Calculated properties

C2H2 adsorbed on Si-terminated Mo5Si3(110)
functional: detailed balance with unit sticking on rev-vdW-DF2
remark: this method missed its lab check on binding energies
base-10 logarithm of the desorption rate constant in s⁻¹ at 200 °C: -10.9
base-10 logarithm of the desorption rate constant in s⁻¹ at 300 °C: -6.0
base-10 logarithm of the desorption rate constant in s⁻¹ at 400 °C: -2.6

AlH2Cp adsorbed on Al/Rh-terminated RhAl(110)
functional: detailed balance with unit sticking on optB88-vdW//rev-vdW-DF2
remark: the same calculation in rev-vdW-DF2 missed its lab check on binding energies; some starts fell apart, so it may be short-lived
base-10 logarithm of the desorption rate constant in s⁻¹ at 200 °C: -12.8
base-10 logarithm of the desorption rate constant in s⁻¹ at 300 °C: -7.3
base-10 logarithm of the desorption rate constant in s⁻¹ at 400 °C: -3.4

Si2H6 on Si-terminated CoSi2(111)
functional: detailed balance with unit sticking on r2SCAN+rVV10//rev-vdW-DF2
remark: the same calculation in rev-vdW-DF2 missed its lab check on binding energies; an adsorbed state has a lower form, perhaps behind a barrier
base-10 logarithm of the desorption rate constant in s⁻¹ at 200 °C: 12.0
base-10 logarithm of the desorption rate constant in s⁻¹ at 300 °C: 12.4
base-10 logarithm of the desorption rate constant in s⁻¹ at 400 °C: 12.7

SiBrI3 adsorbed on Si-terminated Mo3Si(110)
functional: detailed balance with unit sticking on r2SCAN+rVV10//rev-vdW-DF2
remark: the same calculation in rev-vdW-DF2 missed its lab check on binding energies
base-10 logarithm of the desorption rate constant in s⁻¹ at 200 °C: -7.2
base-10 logarithm of the desorption rate constant in s⁻¹ at 300 °C: -2.9
base-10 logarithm of the desorption rate constant in s⁻¹ at 400 °C: 0.0

Al(CH3)ClI on Al-terminated Al3Ti(110)
functional: detailed balance with unit sticking on r2SCAN+rVV10//rev-vdW-DF2
remark: the same calculation in rev-vdW-DF2 missed its lab check on binding energies; some starts fell apart, so it may be short-lived
base-10 logarithm of the desorption rate constant in s⁻¹ at 200 °C: -3.0
base-10 logarithm of the desorption rate constant in s⁻¹ at 300 °C: 0.5
base-10 logarithm of the desorption rate constant in s⁻¹ at 400 °C: 3.0

Al(CH3)3(ads) on Ni(111)
functional: detailed balance with unit sticking on rev-vdW-DF2
remark: this method missed its lab check on binding energies; some starts fell apart, so it may be short-lived
base-10 logarithm of the desorption rate constant in s⁻¹ at 200 °C: 2.3
base-10 logarithm of the desorption rate constant in s⁻¹ at 300 °C: 4.9
base-10 logarithm of the desorption rate constant in s⁻¹ at 400 °C: 6.8

Ru(tmm)(CO)3 adsorbed on Ru(10-15), tmm: trimethylenemethane
functional: detailed balance with unit sticking on optB88-vdW//rev-vdW-DF2
remark: the same calculation in rev-vdW-DF2 missed its lab check on binding energies
base-10 logarithm of the desorption rate constant in s⁻¹ at 200 °C: -30.4
base-10 logarithm of the desorption rate constant in s⁻¹ at 300 °C: -21.8
base-10 logarithm of the desorption rate constant in s⁻¹ at 400 °C: -15.9

CF2O adsorbed on W(110)
functional: detailed balance with unit sticking on rev-vdW-DF2
remark: this method missed its lab check on binding energies; some starts fell apart, so it may be short-lived
base-10 logarithm of the desorption rate constant in s⁻¹ at 200 °C: 2.9
base-10 logarithm of the desorption rate constant in s⁻¹ at 300 °C: 5.3
base-10 logarithm of the desorption rate constant in s⁻¹ at 400 °C: 6.9

SiF2 adsorbed on the (131) surface of C54-phase TiSi2 with mixed Si/Ti termination (lattice parameters a < b < c)
functional: detailed balance with unit sticking on rev-vdW-DF2
remark: this method missed its lab check on binding energies
base-10 logarithm of the desorption rate constant in s⁻¹ at 200 °C: -8.6
base-10 logarithm of the desorption rate constant in s⁻¹ at 300 °C: -4.1
base-10 logarithm of the desorption rate constant in s⁻¹ at 400 °C: -1.0

CH4 adsorbate on the Ni/Si-terminated NiSi(111) facet
functional: detailed balance with unit sticking on rev-vdW-DF2
remark: this method missed its lab check on binding energies
base-10 logarithm of the desorption rate constant in s⁻¹ at 200 °C: 11.2
base-10 logarithm of the desorption rate constant in s⁻¹ at 300 °C: 11.3
base-10 logarithm of the desorption rate constant in s⁻¹ at 400 °C: 11.3

adsorbed Al(CH3CH(CH2)CH3)Br2 on the mixed Al–Sc-terminated (111) facet of Al3Sc
functional: detailed balance with unit sticking on rev-vdW-DF2
remark: this method missed its lab check on binding energies
base-10 logarithm of the desorption rate constant in s⁻¹ at 200 °C: -4.2
base-10 logarithm of the desorption rate constant in s⁻¹ at 300 °C: -0.4
base-10 logarithm of the desorption rate constant in s⁻¹ at 400 °C: 2.2

HI(ads) on hex. MoSi2(10-11) (Si-term.)
functional: detailed balance with unit sticking on rev-vdW-DF2
remark: this method missed its lab check on binding energies; some starts fell apart, so it may be short-lived
base-10 logarithm of the desorption rate constant in s⁻¹ at 200 °C: 11.5
base-10 logarithm of the desorption rate constant in s⁻¹ at 300 °C: 11.9
base-10 logarithm of the desorption rate constant in s⁻¹ at 400 °C: 12.3